PdMnO4 (P-1), chromium on the manganese site, 1 of 6 replaced by r2SCAN+rVV10 => total spin magnetic moment of the cell 1 Bohr magnetons, highest spin moment of any atom 2.521 Bohr magnetons
V6WO12 (R-3), neutral O vacancy (4-fold site), 38-atom cell by HISS => total spin magnetic moment of the cell 26 Bohr magnetons, highest spin moment of any atom 1.822 Bohr magnetons
ZrO2 (Pca21), copper on the zirconium site, 1 of 8 replaced by DFT-r2SCAN => total spin magnetic moment of the cell 1 Bohr magnetons, highest spin moment of any atom 0.401 Bohr magnetons
MoO2Cl2, nitrogen on the oxygen site (site 2 of 2) in a sheet, with 12.5% nitrogen by DFT-r2SCAN => total spin magnetic moment of the cell 1 Bohr magnetons, highest spin moment of any atom 0.408 Bohr magnetons